hexagonal VNbC₂ (space group P-6m2), -3% (0001) biaxial strain, out-of-plane dimension fixed
functional: GGA-PBE
mean density of states in a window of roughly ±0.2 eV centred on EF: 0.540 states/eV per atom
mean Fermi speed: 3.839 10⁵ m/s
elastic strain energy: 41.36 meV/atom
average in-plane stress (σxx + σyy)/2 (tensile > 0): -23.16 GPa